Within r²SCAN ΔSCF on r²SCAN+rVV10 geometries, a C atom (in a molecule with no bond to the surface; bonded to 3 H and N; one of 8 alike) of intact adsorbed Sn(NMe2)4 on α-cristobalite SiO2 (101) with silanol number αOH = 4.9 nm⁻² (single silanols) (adsorbed at an areal density of 0.61/nm²) (remark: not checked against measurements) is found to have a C 1s core-level shift (CLS) referenced to C with 3 H and one N as bonded neighbors in the isolated Sn(NMe2)4 molecule of 0.72 eV, an initial-state contribution to ΔEB(C 1s), referenced to the C site with one N and 3 H neighbors in Sn[N(CH3)2]4(g) of 1.36 eV and a final-state (screening) part of the C 1s shift (relative to C bonded to 3 H and N in gaseous Sn(NMe2)4) of -0.64 eV.